Computed values

According to PBE0-D3(BJ), the gas-phase reaction SCl → S + Cl has a S-Cl internuclear distance to the outgoing ligand in the undissociated reactant of 1.970 angstrom, a total Mayer-Wiberg bond order to the leaving ligand of 1.23, a reciprocal of the compliance constant of the bond that breaks of 351 N/m, a net Bader charge on the leaving group in the reactant of -0.22 e and a D_e to unrelaxed fragments of 298 kJ mol⁻¹.